{"compound": "ordered GeSe0.25S0.75", "space_group": "P-1", "system": "point defect Cr_Ge, an ordered alloy, on the 2i site with 2 S + 1 Se neighbours at a mean 2.48 Å", "method": "r2SCAN+rVV10", "Bader charge of the Cr atom in charge state +1 [e]": 1.26, "Bader charge of the Cr atom in charge state 0 [e]": 1.14, "Bader charge of the Cr atom in charge state -1 [e]": 0.98}
{"compound": "cubic Dy2O3", "system": "point defect Cr_i", "method": "DFT (r2SCAN)", "remark": "this charge state isn't settled", "Bader charge of the Cr atom in charge state 0 [e]": 0.48}